When the gas-phase reaction CH2CCHNCH2 → CH2CCH + CH2N is calculated with PBE0-D3(BJ) (remark: not checked against measurements), the ΔHr(T = 298 K) is 270.8 kJ/mol and the molar reaction entropy at 298 K, 1 bar is 175 J/(mol K).
When the homogeneous gas-phase abstraction Al(CH3CH(CH3)O)(CH3)2 + F ⟶ Al(CH3C(CH3)O)(CH3)2 + HF is calculated with CCSD(T)//ωB97X-D3(BJ), the ΔHr(T = 298 K) is -175.7 kJ/mol.
When the gas-phase reaction IrCl3 → IrCl2 + Cl is calculated with ωB97M-V//PBE0-D3(BJ) (remark: not checked against measurements; spin-orbit coupling is treated only roughly), the ΔHr(T = 298 K) is 228.4 kJ/mol.
We ran PW6B95-D3(BJ)//ωB97X-D3(BJ) on the gas-phase abstraction pathway from SiBr4 + GeH3 to SiBr3 + GeH3Br and found that its ΔHr(T = 298 K) is 10.5 kJ/mol.
When the gas-phase oxidative addition PtCl2(CO)2 + Cl2 → PtCl4(CO)2 is calculated with r2SCAN-D4//ωB97X-D3(BJ) (remark: the same calculation in ωB97M-V missed its lab check on transition metals' reaction enthalpies; the path may end in a higher isomer of the product), the ΔHr(T = 298 K) is -25.0 kJ/mol.
We ran PBE0-D3(BJ)//ωB97X-D3(BJ) on the gas-phase reaction SiHCl3 + Si(CH3)3(N(CH3)2) → SiCl3N(CH3)2 + SiH(CH3)3 (remark: not checked against measurements) and found that its ΔHr(T = 298 K) is -20.6 kJ/mol.
When the gas-phase reaction Sn(CH3O)(CH3)3 + CH3OH → Sn(CH3O)2(CH3)2 + CH4 is calculated with CCSD(T)//ωB97X-D3(BJ), the ΔHr(T = 298 K) is -56.7 kJ/mol.
We ran r2SCAN-D4//ωB97X-D3(BJ) on the gas-phase insertion MoBr4 + SiF2 → Mo(SiBrF2)Br3 (remark: the same calculation in ωB97M-V missed its lab check on transition metals' reaction enthalpies) and found that its ΔHr(T = 298 K) is -149.8 kJ/mol.
We ran r2SCAN-D4//ωB97X-D3(BJ) on the gas-phase ligand exchange Ir(EtCp)(CO)2 + AlCl3 → IrCl(CO)2 + Al(EtCp)Cl2 (remark: not checked against measurements) and found that its ΔHr(T = 298 K) is 133.3 kJ/mol.
We ran PW6B95-D3(BJ)//ωB97X-D3(BJ) on the gas-phase oxidative addition Co(CH2CHCH2)(CO)2 + CH3OH → CoH(CH2CHCH2)(CH3O)(CO)2 (remark: the same calculation in ωB97M-V missed its lab check on transition metals' reaction enthalpies; a species has a lower, rearranged form; the path may end in a higher isomer of the product) and found that its ΔHr(T = 298 K) is 72.4 kJ/mol.
We ran PBE0-D3(BJ)//ωB97X-D3(BJ) on the gas-phase ligand exchange Zr(N(CH3)2)4 + AlCl3 → Zr(N(CH3)2)3Cl + Al(N(CH3)2)Cl2 (remark: not checked against measurements) and found that its ΔHr(T = 298 K) is -68.5 kJ/mol.
When the gas-phase abstraction Cu(dmap)2 + OH → Cu(CH3N(CH3)CHCH(CH3)O)(dmap) + H2O (dmap: 1-dimethylamino-2-propoxide) is calculated with PW6B95-D3(BJ)//ωB97X-D3(BJ) (remark: the same calculation in ωB97M-V missed its lab check on transition metals' reaction enthalpies), the ΔHr(T = 298 K) is -144.4 kJ/mol.